compound  symmetry  theory  D(E) averaged from about 0.2 eV below to about 0.2 eV above EF [states/eV per atom]
2H-TaS2  P63/mmc  PBEsol  0.750